Calculated properties

formula  space group  system  theory  density of states N(E) averaged over approximately E_F ± 0.2 eV [states/eV per atom]
VCr  Fd-3m  (111) surface, 10.0 Å film  MS-B86bl  1.131